At the r2SCAN+rVV10 level, monoclinic (P21/c) ZrO2 with Sc on 12.5% of the cation sites and compensating vacancies on 3.12% of the O sites (clamped to the polar phase's (111) plane at +2% biaxial strain, in its own lowest orientation, one quasi-random Zr28Sc4O62 cell) shows a Q_Bader(Sc), mean of 2.11 e, a Q_Bader(Zr), mean of 2.67 e and a Q_Bader(O), mean of -1.34 e.